DFT results

Y3Pd3Cu (space group Imm2); r2SCAN; electrons per atom (filled shells, Y 4d) 1.9; band centre from the Fermi level (filled shells, Y 4d) -2.35 eV; electrons per atom (filled shells, Pd 4d) 9.3; band centre from the Fermi level (filled shells, Pd 4d) -3.40 eV; electrons per atom (filled shells, Cu 3d) 9.7; band centre from the Fermi level (filled shells, Cu 3d) -3.07 eV
Nb12CuAl3 (space group Pmmm); r2SCAN; interband ε2 (0.5 eV) 154; interband ε2 (0.75 eV) 71; interband ε2 (1 eV) 39; interband ε2 (1.25 eV) 33; interband ε2 (1.5 eV) 35; interband ε2 (2 eV) 27
WNi4Pd (space group F-43m); r2SCAN; nearest neighbours (Ni–Ni) 2.32 Å; nearest neighbours (Ni–Pd) 2.72 Å; nearest neighbours (W–Ni) 2.72 Å
MnSnO3 (space group C2/c); HSE06; sizes of the largest moments within atomic spheres (Mn) 4.21 μB
LaSc2S4 (space group Cmcm); r2SCAN; width of hyperbolic range 0.23 eV; mean interband ε2 from 800 to 2500 nm 7.9
TaW3B4 (space group Pmm2); r2SCAN; interband ε2 (0.5 eV) 68; interband ε2 (0.75 eV) 55; interband ε2 (1 eV) 44; interband ε2 (1.25 eV) 32; interband ε2 (1.5 eV) 26; interband ε2 (2 eV) 15
CaVO3 (space group P-1); r2SCAN+U; gap slope with pressure -13.6 meV/GPa; computed gap slope with log volume 2.46 eV; computed least direct gap slope with log volume 1.56 eV; log moment slope with log volume 0.63; hydrostatic bulk modulus 182 GPa
Cr3SCl7 (space group P3m1); r2SCAN+U+rVV10; formation energy -1.34 eV/atom
Ca2RhPdZn (space group Imm2); r2SCAN; quadrupole coupling size (Zn) 23.7 MHz; highest NQR line (Zn) 6.62 MHz
CaZn4Sn3 (space group P4/mmm); r2SCAN; mean Bader charge (Ca) 1.45 e; mean Bader charge (Zn) 0.00 e; mean Bader charge (Sn) -0.49 e
Y5Ru4Sn (space group P4/mmm); r2SCAN; states at the Fermi level 0.47 per eV per atom
La2Pd15Ag2 (space group R-3m); r2SCAN; mean Bader basin volume (La) 20.8 Å³; mean Bader basin volume (Pd) 17.0 Å³; mean Bader basin volume (Ag) 16.6 Å³
ordered Hf1.5Ti1.5In (space group Pmmm); r2SCAN; bulk modulus 101 GPa
VCr4Al (space group F-43m); r2SCAN; absorption of a small sphere in water (400 to 700 nm) 8.4 μm²/μm³; absorption of a small sphere in water (700 to 1350 nm) 2.2 μm²/μm³
KMgVO4 (space group R-3); r2SCAN shifted to the HSE06 gap; refractive index at long wavelengths 1.77; electronic permittivity 3.13; refractive index at 589 nm 1.81; birefringence at long wavelengths 0.039; birefringence at 589 nm 0.043; Abbe number 30
Zr5CSb3 (space group P63/mcm); r2SCAN; electrons per atom (filled shells, Zr 4d) 3.2; band centre from the Fermi level (filled shells, Zr 4d) -2.63 eV; electrons per atom (filled shells, C 2p) 3.3; band centre from the Fermi level (filled shells, C 2p) -3.42 eV; electrons per atom (filled shells, Sb 5s) 1.5; band centre from the Fermi level (filled shells, Sb 5s) -10.63 eV